First-principles data

At the HSE06 level, a (110) slab of tetragonal PtPd$_5$Ag$_4$ in P4/mmm (7.9 Å film) shows a N(E) within ~0.2 eV of E$_F$ of 0.422 states/eV per atom.

According to HSE06, a (110) slab of tetragonal Ca$_5$PdAu$_4$ in P4/mmm (5.0 Å film) has a N(E) within ~0.2 eV of E$_F$ of 0.474 states/eV per atom.

According to r2SCAN, a (001) slab of orthorhombic TaV$_2$Si$_6$ in C222 (19.2 Å film) has a N(E) within ~0.2 eV of E$_F$ of 0.492 states/eV per atom.

At the HSE06 level, a (010) slab of monoclinic La$_3$FeAu in C2/m (5.7 Å film) shows a N(E) within ~0.2 eV of E$_F$ of 0.647 states/eV per atom, a DOS spin polarization near E$_F$ of -3.60 % and a maximum site-projected spin moment of 1.665 μ_B.

According to PBEsol, a (0001) slab of trigonal Ti$_6$Ta$_2$Mo in P$\bar{3}$ (8.4 Å film) (remark: doubtful: the cells may differ in a second way, such as a distortion that only some of them made, so their differences needn't come from the stated change) has a N(E) within ~0.2 eV of E$_F$ of 1.497 states/eV per atom.

At the vdW-DF-cx level, the (100) surface of PdAu2Sn6 in C2/m (10.1 Å film) (remark: doubtful) shows a N(E) within ~0.2 eV of E$_F$ of 0.555 states/eV per atom.

According to LDA, a (110) slab of ZrCu$_2$In (about 9 Å thick) has a N(E) within ~0.2 eV of E$_F$ of 0.496 states/eV per atom.

According to PBEsol, a (010) slab of orthorhombic TiW in Cmme (4.5 Å film) has a N(E) within ~0.2 eV of E$_F$ of 1.972 states/eV per atom.